Simulation summary

## TiSiO<sub>4</sub> (titanium orthosilicate) in F-43m
r²SCAN results
remark: doubtful
hole conductivity effective mass (directional harmonic mean): 1.657 m₀

## ordered Ba<sub>0.25</sub>Ca<sub>0.75</sub>Se in I4/mmm
HSE06 results
formation energy from the elements: -2.16 eV atom⁻¹

## HfGeO4 in Pmmn
PBEsol results
hole conductivity effective mass (directional harmonic mean): 1.570 m₀

## Ta<sub>2</sub>Cr<sub>3</sub>Cu in R-3m
PET-OMat-S (machine-learned potential) results
formation energy from the elements: -0.01 eV atom⁻¹

## IrCoAl<sub>2</sub> in P4/mmm
r²SCAN results
density of states within about 0.2 eV of the Fermi energy: 0.211 states/eV per atom
Fermi-surface average of v<sub>F</sub>: 6.401 10⁵ m/s
spin polarisation of the electronic states near the Fermi level: 39.62 %
max. atomic spin moment m<sub>s</sub>: 0.624 Bohr magnetons

## C<sub>26</sub>H<sub>10</sub>F<sub>4</sub>S<sub>4</sub> in P2<sub>1</sub>/c, pressure: 2 GPa
rVV10 results
remark: doubtful: the k-points may have missed a band edge, or a crossing of bands
hole conductivity effective mass (directional harmonic mean): 4.020 m₀

## SnPt2S2Se4 in P3m1, +2.4% uniaxial strain along [1-100]
r²SCAN+D3(BJ) results
mean transverse strain ε<sub>trans</sub>: -1.017 %

## LaPd<sub>2</sub>SbAs in P4/nmm
r²SCAN results
density of states within about 0.2 eV of the Fermi energy: 0.319 states/eV per atom

## CrAu<sub>2</sub>Ni in I-4m2
PBEsol results
formation energy from the elements: 0.09 eV atom⁻¹

## delafossite LaCuO<sub>2</sub> in R-3m, biaxially strained by -1.6% in the (10-10) plane
DD-r²SCANH+SOC results
theoretical lowest direct band-gap energy E<sub>dir</sub>: 4.430 eV

## PdAgBr<sub>6</sub> in C2/m
PBEsol+DMFT results
highest long-lived on-site d-electron moment in the paramagnetic (PM) phase: 0.029 Bohr magnetons
max. instantaneous d moment: 0.990 Bohr magnetons
quasiparticle mass renormalization: 1.003

## In5BiSe9 in Cm
r²SCAN+D3(BJ) results
formation energy from the elements: -0.63 eV atom⁻¹

## ZrPt2S4Te2 in C2/m
r²SCAN+D3(BJ) results
theoretical electronic band gap: 0.23 eV

## MgPb<sub>3</sub>TeS<sub>2</sub>Se in P1, pressure: 0.5 GPa
vdW-DF-cx results
CBM effective mass: 0.27 m₀

## GaCuSO in R3m
PBEsol results
second-order elastic constant C<sub>44</sub>: 6.00 GPa
Poisson's ratio (Voigt–Reuss–Hill average): 0.415

## PoBiBr in P3m1
r²SCAN+D3(BJ) results
theoretical electronic band gap: 0.97 eV